DFT results

DFT (r2SCAN) run on IrSr2K3O6 [C2/m] finished: magnetization M = 0.00 Bohr magnetons per atom